Calculated properties

| compound | space group | method | formation enthalpy [eV per atom] |
|---|---|---|---|
| NbPtS4 | P-3m1 | PBE+D3(BJ) | -0.77 |
| GaBNAs | P3m1 | rev-vdW-DF2 | -0.32 |